{"compound": "hydroxylated α-cristobalite SiO2(101) with 4.9 single silanols per nm²", "system": "reaction O-Co(MeCp)* + H2O → O-Co(OH)* + MeCpH (co-reactant's ligand exchange; following O-H* + Co(MeCp)2 → O-Co(MeCp)* + MeCpH; the grafted Co is bonded to one O and one OH of the surface), 1.63 nm² cell", "method": "r2SCAN+rVV10", "remark": "the reference surface relaxed to a lower form", "new Co-O bond length in the product [Å]": 1.81, "new H-O bond length in the product [Å]": 0.97}